Simulation summary

With ωB97X-D3(BJ), we obtain for the protolytic elimination of HF from SiF2(NH2)2 + NH3 to form SiF(NH2)3 in the gas phase a reaction entropy ΔSr (298 K, 1 bar) of -4.9 J/(mol K) and a ZPE contribution to the enthalpy of reaction of -4.2 kJ mol⁻¹.
With ωB97X-D3(BJ), we obtain for the exchange reaction NiCl2(g) + Zn(C2H5)2(g) → Ni(C2H5)Cl(g) + Zn(C2H5)Cl(g) a reaction entropy ΔSr (298 K, 1 bar) of -8.1 J/(mol K) and a ZPE contribution to the enthalpy of reaction of 1.1 kJ mol⁻¹.
Calculations on the exchange reaction Mo(CH3)3Cl2(g) + Al(CH3)3(g) → Mo(CH3)4Cl(g) + Al(CH3)2Cl(g) with ωB97X-D3(BJ) yield a reaction entropy ΔSr (298 K, 1 bar) of -3.9 J/(mol K) and a ZPE contribution to the enthalpy of reaction of 6.2 kJ mol⁻¹.
Calculations on the protolytic elimination of CH3OH from Hf(CH3O)(NH2)3 + NH3 to form Hf(NH2)4 in the gas phase with ωB97X-D3(BJ) yield a reaction entropy ΔSr (298 K, 1 bar) of 11.9 J/(mol K) and a ZPE contribution to the enthalpy of reaction of -0.4 kJ mol⁻¹.